Mo3Ir (Pm-3n) by GAM => average DOS within approximately ±0.4 eV of the Fermi level 1.123 states/eV per atom
La3Al2O7 (I4/mmm), In substituting for Al, 1 in 8 by HSE06 => average DOS within approximately ±0.4 eV of the Fermi level 0.058 states/eV per atom
D022 niobium trialuminide, indium at the aluminum position (site 2 of 2), 3.7% In-doped by r2SCAN => average DOS within approximately ±0.4 eV of the Fermi level 0.163 states/eV per atom
Zr4PN2 (Cmcm), neutral He interstitial, 28-atom cell by BEEF-vdW => average DOS within approximately ±0.4 eV of the Fermi level 0.446 states/eV per atom
Sc3PdGa2 (P4/mmm) by WC => average DOS within approximately ±0.4 eV of the Fermi level 0.597 states/eV per atom
ScTiO (P4/nmm), tin at the titanium position, sublattice concentration 1/8 by r2SCAN => average DOS within approximately ±0.4 eV of the Fermi level 0.621 states/eV per atom
CeO (cerium monoxide) (Fm-3m), neutral hydrogen in an interstitial position, 32-atom host supercell by HSE06 => average DOS within approximately ±0.4 eV of the Fermi level 0.515 states/eV per atom
Mg7Au2In (I4/mmm), neutral magnesium-on-gold antisite defect, 50-atom host supercell by sX-LDA => average DOS within approximately ±0.4 eV of the Fermi level 0.337 states/eV per atom
Fe4PtPd2Ni3 (P4mm), Cr substituting for Fe (site 4 of 4), 25% Cr by MS-B86bl => average DOS within approximately ±0.4 eV of the Fermi level 0.862 states/eV per atom, spin polarisation in the vicinity of the Fermi level -22.54 %, net spin magnetization integrated over the cell 13.1 μ_B, largest atomic spin magnetic moment 3.040 μ_B
V2Ir3Al (P4/mmm) by HSE12s => average DOS within approximately ±0.4 eV of the Fermi level 0.567 states/eV per atom
Pd5CuSn2 (Pbam), neutral Pd vacancy (site 1 of 3), 32-atom cell by PBEsol => average DOS within approximately ±0.4 eV of the Fermi level 0.364 states/eV per atom
Hf4MoC3N2 (R-3m) by r2SCAN+D3(BJ)-ATM+SOC => average DOS within approximately ±0.4 eV of the Fermi level 0.238 states/eV per atom
Ga2Al4N5P (P3m1) by rSCAN => average DOS within approximately ±0.4 eV of the Fermi level 0.042 states/eV per atom
WMo9Ge4Si2 (P1), tin at the silicon position (next to 10 Mo), sublattice concentration 1/4 by r2SCAN => average DOS within approximately ±0.4 eV of the Fermi level 0.614 states/eV per atom
Ti2InN (P63/mmc), hafnium at the titanium position, sublattice concentration 1/16 by HSE06 (remark: doubtful: the cell isn't fully relaxed) => average DOS within approximately ±0.4 eV of the Fermi level 0.386 states/eV per atom
Ta4AlC3 MAX phase by LDA => average DOS within approximately ±0.4 eV of the Fermi level 0.295 states/eV per atom
Ba2YHfO6 (Fm-3m), neutral missing oxygen atom, 40-atom host supercell by HSE06 => average DOS within approximately ±0.4 eV of the Fermi level 0.496 states/eV per atom
Zr6TiC7 (R-3m), neutral N interstitial, 42-atom cell by SG4 => average DOS within approximately ±0.4 eV of the Fermi level 0.216 states/eV per atom
LaYRu2Si2 (P4mm), strontium at the lanthanum position, 12.5% Sr-doped by vdW-DF-cx => average DOS within approximately ±0.4 eV of the Fermi level 0.648 states/eV per atom
TaW3S7Te (P3m1), neutral S vacancy (site 7 of 7), 36-atom cell by HSE06+D3(BJ) => average DOS within approximately ±0.4 eV of the Fermi level 0.071 states/eV per atom
YSc2O4 (Cmcm), neutral missing oxygen atom (next to 4 Sc), 42-atom host supercell by HSE06 => average DOS within approximately ±0.4 eV of the Fermi level 0.150 states/eV per atom
Ti7Al6 (R-3m), neutral missing aluminum atom, 52-atom host supercell by PBEsol => average DOS within approximately ±0.4 eV of the Fermi level 0.882 states/eV per atom
TaZn2 (P63/mmc) by MVS => average DOS within approximately ±0.4 eV of the Fermi level 0.500 states/eV per atom
La3IrNi2Sn3 (P31m), neutral iridium-on-lanthanum antisite defect, 27-atom host supercell by r2SCAN+SOC => average DOS within approximately ±0.4 eV of the Fermi level 0.514 states/eV per atom
Sc5Co2In4 (Pbam) by SG4 => average DOS within approximately ±0.4 eV of the Fermi level 0.676 states/eV per atom
Ti2PdCu2Zn2 (R-3m) by HSE06 => average DOS within approximately ±0.4 eV of the Fermi level 0.352 states/eV per atom, spin polarisation in the vicinity of the Fermi level -3.77 %, largest atomic spin magnetic moment 0.529 μ_B
Hf4NiSi (I422), Au substituting for Ni, 1 in 4 by PBEsol (remark: doubtful: the average over energy may be far from the value at the Fermi level itself, and can even change the other way) => average DOS within approximately ±0.4 eV of the Fermi level 1.051 states/eV per atom
RhPt8 (I4/mmm) by BEEF-vdW => average DOS within approximately ±0.4 eV of the Fermi level 1.688 states/eV per atom
MgHf2Pd9 (P4/mmm) by SCAN+rVV10 => average DOS within approximately ±0.4 eV of the Fermi level 0.530 states/eV per atom
La2Ag2O5 (C2/m), mercury at the silver position, sublattice concentration 1/8 by r2SCAN => average DOS within approximately ±0.4 eV of the Fermi level 0.175 states/eV per atom
Ti2V3Fe (R-3m), neutral missing titanium atom, 24-atom host supercell by optB88-vdW => average DOS within approximately ±0.4 eV of the Fermi level 1.236 states/eV per atom
UB2 (P6/mmm), neutral C interstitial, 36-atom cell by PBEsol => average DOS within approximately ±0.4 eV of the Fermi level 0.968 states/eV per atom